DFT results

PBE0-D3(BJ) gives the gas-phase reaction AlMe3(NHMe2) → AlMe3 + HNMe2 (remark: this method missed its lab check) a bond dissociation energy at 298 K (as an enthalpy) of 114.8 kJ/mol and a reaction entropy ΔS_r (298 K, 1 bar) of 173 J/(mol K).
CCSD(T)//PBE0-D3(BJ) predicts that the gas-phase reaction CH3F → CH2F + H has a bond dissociation energy at 298 K (as an enthalpy) of 421.8 kJ/mol.
CCSD(T)//PBE0-D3(BJ) gives the gas-phase reaction Bi(vinyl)Cl2 → BiCl2 + vinyl (remark: not checked against measurements) a bond dissociation energy at 298 K (as an enthalpy) of 238.2 kJ/mol.
ωB97M(2)//PBE0-D3(BJ) gives the gas-phase reaction BiH2(iBu) → BiH2 + iBu (remark: not checked against measurements) a bond dissociation energy at 298 K (as an enthalpy) of 200.5 kJ/mol.
ωB97M-V//PBE0-D3(BJ) predicts that the gas-phase reaction CHCl3 → CHCl2 + Cl has a bond dissociation energy at 298 K (as an enthalpy) of 311.2 kJ/mol, a Gibbs free energy of reaction at 298 K and 1 bar of 268 kJ/mol, a Gibbs free energy of reaction at 500 K and 1 bar of 238 kJ/mol and a Gibbs free energy of reaction at 700 K and 1 bar of 208 kJ/mol.
PBE0-D3(BJ) predicts that the gas-phase reaction BCl2(NiPr2) → BCl2 + NiPr2 (remark: not checked against measurements) has a bond dissociation energy at 298 K (as an enthalpy) of 490.3 kJ/mol and a reaction entropy ΔS_r (298 K, 1 bar) of 206 J/(mol K).
PBE0-D3(BJ) predicts that the gas-phase reaction BH2Br → BHBr + H (remark: not checked against measurements) has a bond dissociation energy at 298 K (as an enthalpy) of 418.6 kJ/mol and a reaction entropy ΔS_r (298 K, 1 bar) of 120 J/(mol K).
ωB97M(2)//PBE0-D3(BJ) gives the gas-phase reaction Se(OH) → Se + OH (remark: not checked against measurements) a bond dissociation energy at 298 K (as an enthalpy) of 279.2 kJ/mol.